aluminum silicon oxynitride glass (Al0.61Si0.39O0.994N0.468); r²SCAN (remark: a learned potential made the glass); ΔEf: -2.38 eV atom⁻¹
amorphous As40Se60; r2SCAN+D3 (remark: a learned potential made the glass); ΔEf: -0.0199 eV atom⁻¹
S0.67Ge0.33 glass; r2SCAN+D3 (remark: a learned potential made the glass); ΔEf: -0.266 eV atom⁻¹
amorphous Si61Ta34Al5 oxynitride with 31% N; r²SCAN (remark: a learned potential made the glass); ΔEf: -2.256 eV atom⁻¹
Si0.51Mg0.4Ta0.09O1.65 glass; r²SCAN (remark: a learned potential made the glass); ΔEf: -2.918 eV atom⁻¹
Si0.68Al0.32O1.84 glass; r²SCAN (remark: a learned potential made the glass); ΔEf: -2.948 eV atom⁻¹
amorphous Ge38Ga9Se33.4Te19.6; r2SCAN+D3 (remark: a learned potential made the glass); ΔEf: -0.146 eV atom⁻¹
amorphous Ge15Si15Sb14Se28.6S27.4; r2SCAN+D3 (remark: a learned potential made the glass); ΔEf: -0.306 eV atom⁻¹
Te0.566Ge0.18As0.13Se0.124 glass; r2SCAN+D3 (remark: a learned potential made the glass); ΔEf: 0.0356 eV atom⁻¹
Se0.6Sb0.25As0.15 glass; r2SCAN+D3 (remark: a learned potential made the glass); ΔEf: -0.128 eV atom⁻¹
Se0.65Sb0.23Si0.12 glass; r2SCAN+D3 (remark: a learned potential made the glass); ΔEf: -0.249 eV atom⁻¹
amorphous Si86Sc14 oxynitride with 12% N; r²SCAN (remark: a learned potential made the glass); ΔEf: -2.723 eV atom⁻¹
amorphous Ge25Si8Se67; r2SCAN+D3 (remark: a learned potential made the glass); ΔEf: -0.238 eV atom⁻¹
Te0.53As0.47 glass; r2SCAN+D3 (remark: a learned potential made the glass); ΔEf: 0.117 eV atom⁻¹
Se0.429S0.351Ga0.13Ge0.09 glass; r2SCAN+D3 (remark: a learned potential made the glass); ΔEf: -0.207 eV atom⁻¹
Te0.567Ge0.37Se0.063 glass; r2SCAN+D3 (remark: a learned potential made the glass); ΔEf: 0.0220 eV atom⁻¹